DFT results

We ran r2SCAN on Ti5Si2Sb (space group I4/mcm) and found that its cell volume per atom is 16 Å³ per atom. We ran r2SCAN on Hf3TiV8 (space group Cm) (remark: the magnetic order is undecided) and found that its net spin moment is 0.3 μB per atom. When Zn2FeV3O11 (space group P-1) is calculated with HSE06, the cell volume per atom is 12 Å³ per atom. When MnFe2Sn3 (space group Cmmm) (double counting: fixed, kelvin: 600) is calculated with r2SCAN+DMFT at 600 K with a fixed double counting, paramagnetic, the DMFT bandgap Eg in the PM phase is 0.0 eV, the largest long-lived local moment of the paramagnet along a single axis from dynamical mean-field theory is 2.83 μB and the maximum root-mean-square z component of the instantaneous local moment in DMFT is 3.15 μB.